First-principles data

At the DFT (r2SCAN) level, copper silicide (CuSi) (space group Pnma, #62) shows a mean interband ε2 from 800 to 2500 nm of 29.